DFT results

At the r2SCAN + SOC level, C12H4N2S2 (P-1) shows a bandgap (r2SCAN, SOC included) of 0.46 eV. At the r2SCAN + SOC level, Ac1 Fr2 I6 Na1 (Fm-3m, cubic) shows a bandgap (r2SCAN, SOC included) of 3.94 eV. At the r2SCAN + SOC level, Hf1 O8 S2 (Pnma, orthorhombic) shows a bandgap (r2SCAN, SOC included) of 4.96 eV. According to r2SCAN + SOC, LaHfTa3O11 (C2) has a bandgap (r2SCAN, SOC included) of 3.77 eV. According to r2SCAN + SOC, Hf2(AsO4)2(SO4) (Cc) has a bandgap (r2SCAN, SOC included) of 5.63 eV. At the r2SCAN + SOC level, Ba2 H6 Pt1 (Cmce, orthorhombic) shows a bandgap (r2SCAN, SOC included) of 2.02 eV. According to r2SCAN + SOC, P6 Si2 Sr5 (Pbam, orthorhombic) has a bandgap (r2SCAN, SOC included) of 0.50 eV. According to r2SCAN + SOC, In3 La1 Se6 (P21/m, monoclinic) has a bandgap (r2SCAN, SOC included) of 0.72 eV. According to r2SCAN + SOC, Br8 La1 Pb2 Rb1 (P2/m, monoclinic) has a bandgap (r2SCAN, SOC included) of 2.80 eV. At the r2SCAN + SOC level, Br4 K1 Li1 Na2 (Cmcm, orthorhombic) shows a bandgap (r2SCAN, SOC included) of 4.93 eV. According to r2SCAN + SOC, KRaTaS4 (P21/m) has a bandgap (r2SCAN, SOC included) of 2.94 eV. According to r2SCAN + SOC, CaBiAlO4 (Cmcm) has a bandgap (r2SCAN, SOC included) of 1.79 eV. At the r2SCAN + SOC level, C26H30O19 (C2, monoclinic) shows a bandgap (r2SCAN, SOC included) of 2.93 eV. At the r2SCAN + SOC level, Cl7 K3 Th1 (Cm, monoclinic) shows a bandgap (r2SCAN, SOC included) of 4.64 eV. At the r2SCAN + SOC level, C26H26O8 (P-1, triclinic) shows a bandgap (r2SCAN, SOC included) of 2.91 eV. At the r2SCAN + SOC level, RuC3O3Br2 (C2/m) shows a bandgap (r2SCAN, SOC included) of 2.51 eV. According to r2SCAN + SOC, P4 Ru1 (C2/c, monoclinic) has a bandgap (r2SCAN, SOC included) of 0.97 eV. Experimentally, P4 Ru1 (r, CdP4 type, P21/c) has a band gap of 0.38 eV (powder, 300 to 500 K, thermal gap, twice the resistivity activation energy, resistivity vs temperature). At the r2SCAN + SOC level, C24H34N2O2Si2 (P-1, triclinic) shows a bandgap (r2SCAN, SOC included) of 4.11 eV. According to r2SCAN + SOC, Ba2SiSe4 (Pnma) has a bandgap (r2SCAN, SOC included) of 2.62 eV. According to r2SCAN + SOC, As1 Cu1 O4 Rb2 (P21/m, monoclinic) has a bandgap (r2SCAN, SOC included) of 2.36 eV. At the r2SCAN + SOC level, K2TiHF7 (P21/m) shows a bandgap (r2SCAN, SOC included) of 5.53 eV. At the r2SCAN + SOC level, Cs1 F1 K2 Te1 (P4/mmm, tetragonal) shows a bandgap (r2SCAN, SOC included) of 2.37 eV. According to r2SCAN + SOC, As2 Zn1 (I4122, tetragonal) has a bandgap (r2SCAN, SOC included) of 0.70 eV. As measured, As2 Zn1 (P21/c) has a band gap of 0.92 eV. At the r2SCAN + SOC level, Sr2HgSbP (Cmc21) shows a bandgap (r2SCAN, SOC included) of 0.23 eV.